{"compound": "bare Pt(111) surface", "system": "one impact of a neutral 4 eV Xe atom, θi = 45° from the normal, impact parameters b1 = 1.40 Å and b2 = 1.12 Å (both top-layer Pt), Ts = 0 K, at F_max on the projectile", "method": "r2SCAN", "remark": "not checked against measurements; one trajectory, not a mean", "potential energy relative to the slab at rest and the projectile at infinity [eV]": 1.65}
{"compound": "fluorinated m-HfO2(-111) (18.3 F/nm²)", "system": "one impact of a neutral 25 eV H atom, incident along the normal, on a line that passes 1.14 Å from F 1.0 Å above the top and 1.30 Å from Hf 0.5 Å below the top, slab at 0 K, at the moment of the greatest force on the projectile", "method": "r²SCAN+rVV10 on r²SCAN geometries", "remark": "not checked against measurements; one trajectory, not a mean", "potential energy relative to the slab at rest and the projectile at infinity [eV]": 14.50}
{"compound": "clean (100) surface of silicon with buckled dimers in a p(2×2) arrangement", "system": "one impact of a neutral 5 eV H atom, incident along the normal, on a line that passes 1.79 Å from Si at the top and 0.84 Å from Si 1.4 Å below the top, slab at 0 K, at the moment of the greatest force on the projectile", "method": "PBEsol on r²SCAN geometries", "remark": "not checked against measurements; one trajectory, not a mean", "potential energy relative to the slab at rest and the projectile at infinity [eV]": 4.23}
{"compound": "bare W(100) surface", "system": "one impact of a neutral 15 eV He atom, incident along the normal, on a line that passes 1.29 Å from W at the top and 1.64 Å from W at the top, slab at 0 K, at the moment of the greatest force on the projectile", "method": "r²SCAN+rVV10 on r²SCAN geometries", "remark": "not checked against measurements; one trajectory, not a mean", "potential energy relative to the slab at rest and the projectile at infinity [eV]": 11.47}
{"compound": "graphite(0001) slab", "system": "one impact of a neutral 5 eV Ar atom, θi = 45° from the normal, impact parameters b1 = 1.90 Å and b2 = 0.92 Å (both top-layer C), Ts = 0 K, at F_max on the projectile", "method": "RPBE on r²SCAN geometries", "remark": "not checked against measurements; one trajectory, not a mean", "potential energy relative to the slab at rest and the projectile at infinity [eV]": 1.99}
{"compound": "single-layer MoS2", "system": "one impact of a neutral 5 eV H atom, incident along the normal, on a line that passes 1.44 Å from S at the top and 1.89 Å from S at the top, slab at 0 K, at the moment of the greatest force on the projectile", "method": "HSE06 on r²SCAN geometries", "remark": "not checked against measurements; one trajectory, not a mean", "potential energy relative to the slab at rest and the projectile at infinity [eV]": 0.51}